At the r2SCAN+rVV10 on r2SCAN geometries level, one impact of a neutral 25 eV Ar atom on Si(100)-(2×1), with one OH and one H on each dimer, and every OH on the same side of the row, after 3.4 exchanges per nm² of OH for Cl (incident along the surface normal, on a trajectory passing 1.39 Å from the Cl atom 1.9 Å above the top and 1.74 Å from the Si atom 0.1 Å below the top, substrate at 0 K) (remark: not checked against measurements; a longer run might end differently; one trajectory, not a mean) shows a lasting energy change (of the relaxed slab and whatever left it, at rest, over the untouched slab and the free projectile) of 2.35 eV.
At the r2SCAN level, one impact of a neutral 25 eV Ar atom on clean (100) surface of germanium with buckled dimers in a p(2×2) arrangement (impinging normally, impact parameters 0.78 Å (Ge, 3.0 Å below the top) and 1.28 Å (Ge, 4.4 Å below the top), slab 0 K) (remark: not checked against measurements; not converged with the k-mesh; one trajectory, not a mean) shows a lasting energy change (of the relaxed slab and whatever left it, at rest, over the untouched slab and the free projectile) of 2.22 eV.
At the r2SCAN+rVV10 on r2SCAN geometries level, one impact of a neutral 25 eV Ar atom on monolayer of MoS2 (incident along the normal, aimed at a point 0.1 Å from the highest atom, which is S, on a line that passes 0.10 Å from S at the top and 1.73 Å from Mo 1.6 Å below the top, slab at 0 K) (remark: not checked against measurements; one trajectory, not a mean) shows a lasting energy change (of the relaxed slab and whatever left it, at rest, over the untouched slab and the free projectile) of 6.04 eV.
According to PBEsol on r2SCAN geometries, one impact of a neutral 50 eV Ar atom on bare Cu(111) surface (incidence along the surface normal, lateral distance 0.71 Å to one Cu at the top and 1.90 Å to another Cu at the top, slab temperature 0 K) (remark: not checked against measurements; one trajectory, not a mean) has a lasting energy change (of the relaxed slab and whatever left it, at rest, over the untouched slab and the free projectile) of 1.93 eV.
At the r2SCAN+rVV10 on r2SCAN geometries level, one impact of a neutral 25 eV Ne atom on rearranged NH2/NH-functionalized a-Si3N4 surface (incident along the normal, aimed at a point 0.1 Å from the highest Si atom, on a line that passes 0.60 Å from H 0.7 Å above the top and 0.66 Å from N at the top, slab at 0 K) (remark: not checked against measurements; a longer run might end differently; one trajectory, not a mean; a learned potential made the glass) shows a lasting energy change (of the relaxed slab and whatever left it, at rest, over the untouched slab and the free projectile) of 6.45 eV.
According to r2SCAN, one impact of a neutral 25 eV Xe atom on Cl:Si0.5Ge0.5(100)-2×1 with one terminal Cl on each of the two atoms of every dimer (along the normal, straight-in line passing 0.53 Å from Cl (z = +2.0 Å) and 1.22 Å from Ge (z = 0), z from the top, slab at 0 K) (remark: not checked against measurements; a longer run might end differently; the slab is thin for this impact; one trajectory, not a mean) has a lasting energy change (of the relaxed slab and whatever left it, at rest, over the untouched slab and the free projectile) of 4.85 eV.
At the PBEsol on r2SCAN geometries level, one impact of a neutral 15 eV Ar atom on bare amorphous InGaZnO4 (along the surface normal, aiming point 0.1 Å from the uppermost In atom, trajectory missing O at the top by 1.69 Å and In 1.2 Å below the top by 0.10 Å, 0 K slab) (remark: not checked against measurements; one trajectory, not a mean; a learned potential made the glass) shows a lasting energy change (of the relaxed slab and whatever left it, at rest, over the untouched slab and the free projectile) of 0.73 eV.
According to PBEsol on r2SCAN geometries, one impact of a neutral 50 eV Ar atom on (0001) surface of α-quartz SiO2 bearing 9.7 geminal silanols per nm² (incident along the normal, aimed at a point 0.1 Å from the highest Si atom, on a line that passes 1.36 Å from O at the top and 1.42 Å from O 0.2 Å below the top, slab at 0 K) (remark: not checked against measurements; one trajectory, not a mean) has a lasting energy change (of the relaxed slab and whatever left it, at rest, over the untouched slab and the free projectile) of 3.88 eV.
At the r2SCAN level, one impact of a neutral 50 eV Ar atom on chlorinated m-HfO2(-111) with 2.3 singly coordinated and 6.9 bridging Cl per nm² (θ_i = 0°, aim point 0.1 Å off the centre of the largest gap between the top atoms, impact parameters 0.14 Å to O (0.6 Å below the top) and 1.89 Å to Hf (0.1 Å below the top), T = 0 K) (remark: not checked against measurements; the slab is thin for this impact; one trajectory, not a mean) shows a lasting energy change (of the relaxed slab holding the Ar and whatever left it, at rest, over the untouched slab and the free projectile) of 6.28 eV.